First-principles data

Compound & Space group & System & Theory & Result \\
\hline
TbZrNi2Sb2 & R3m & (10-14) surface & PET-MAD & ΔE$_{ads}$ of undissociated CH$_{4}$ (relaxed and computed with an ML potential) -0.38 eV; machine-learned force field (MLFF) energy of side-by-side CH$_{4}$ dissociation products at MLFF-optimized geometries -1.19 eV \\
orthorhombic Tb$_{2}$Mg$_{3}$Ni$_{2}$ & Cmmm, no. 65 & (010)-oriented surface & PET-MAD & ΔE$_{ads}$ of undissociated CH$_{4}$ (relaxed and computed with an ML potential) -0.28 eV; machine-learned force field (MLFF) energy of side-by-side CH$_{4}$ dissociation products at MLFF-optimized geometries -0.99 eV \\
orthorhombic ZrIrZn & Pnma, no. 62 & (210)-oriented surface & PET-MAD & ΔE$_{ads}$ of undissociated CH$_{4}$ (relaxed and computed with an ML potential) -0.53 eV \\
orthorhombic ThRuZn & Pnma, no. 62 & (210)-oriented surface & PET-MAD & ΔE$_{ads}$ of undissociated CH$_{4}$ (relaxed and computed with an ML potential) -0.22 eV \\